Computed values

formula; case; theory; remark; integrated IR absorption intensity per cell, polarised along the surface normal [km/mol]
Q³ α-cristobalite SiO₂(101) surface (4.9 SiOH nm⁻²); band of the scissor of NH2 bonded to Hf (one mode per cell) at the reacting site after the step O-HfCl3* + NH3 → O-HfCl2(NH2)* + HCl (earlier: HfCl4 binds at O-H and loses Cl as HCl), 1.6 nm² cell; rev-vdW-DF2; "not checked against measurements; the product may have lower forms"; 7.4
hydroxylated m-HfO₂(001) (7.6 μ-OH per nm²); band of the Hf-Cl stretch of Cl bonded to Hf (2 modes per cell) at the reacting site after the step O-H* + HfCl4 → O-HfCl3* + HCl, 1.1 nm² cell; rev-vdW-DF2; "not checked against measurements; the product may have lower forms"; 22